DFT results

[r2SCAN] La5In3O (Fmmm, no. 69), germanium on the indium site (9-fold site), sublattice concentration 1/12: substitutional energy = -0.59 eV
[r2SCAN+D3(BJ)] Mg2CdHgTe4 (I-4, no. 82), phosphorus on the tellurium site, sublattice concentration 1/16 (remark: doubtful: it includes the strain energy of another functional's geometry): substitutional energy = 1.82 eV
[PBEsol] BaRh2GeP, (100) thin film, ~8 Å thick: E_vac − EF = 3.90 eV
[PBEsol] MgScNi4 (F-43m, no. 216), neutral magnesium antisite on the nickel site, supercell of 24 atoms: density of electronic states g(E) within roughly 0.4 eV on either side of the Fermi level = 0.751 states/eV per atom
[r2SCAN] CoB (Pnma, no. 62), (110) surface plane, 6.5-Å-thick slab (remark: doubtful: it includes the strain energy of another functional's geometry): γ_surf = 2.90 J m-2
[PBEsol] Ag3Cu (P4/nmm, no. 129), (100) surface plane, 7.1-Å-thick slab: density of electronic states g(E) within roughly 0.2 eV on either side of the Fermi level = 0.309 states/eV per atom
[TASK] Au2ZnGa2 (P-3m1, no. 164), (0001) surface plane, 5.3-Å-thick slab (remark: doubtful): E_vac − EF = 4.19 eV
[r2SCAN] La2InGe2 (P4/mbm, no. 127), gallium on the indium site, sublattice concentration 1/6: density of electronic states g(E) within roughly 0.4 eV on either side of the Fermi level = 0.435 states/eV per atom